{"formula": "orthorhombic RbCuThTe3", "sg": "Cmcm", "case": "gap: HSE06, wavelength: 589, thickness: 500", "xc": "r²SCAN+rVV10 with independent particles and HSE06's gap, at long wavelengths", "static refractive index in the independent-particle approximation": 2.68, "Δn(ω→0) in the IPA": 0.272}
{"formula": "ottemannite Sn2S3", "sg": "Pnma", "case": "gap: HSE06, wavelength: 589, thickness: 500", "xc": "r²SCAN+rVV10 with independent particles and HSE06's gap, at long wavelengths", "static refractive index in the independent-particle approximation": 2.94, "Δn(ω→0) in the IPA": 0.048}
{"formula": "monoclinic LaTeI", "sg": "P2_1/c", "case": "gap: HSE06, wavelength: 589, thickness: 500", "xc": "r²SCAN+D4 with independent particles and HSE06's gap, at long wavelengths", "static refractive index in the independent-particle approximation": 2.53, "Δn(ω→0) in the IPA": 0.161}
{"formula": "rhombohedral Zn2P2Se6", "sg": "R-3", "case": "gap: HSE06, wavelength: 589, thickness: 500", "xc": "r²SCAN+rVV10 with independent particles and HSE06's gap, at long wavelengths", "static refractive index in the independent-particle approximation": 2.80, "Δn(ω→0) in the IPA": 0.477}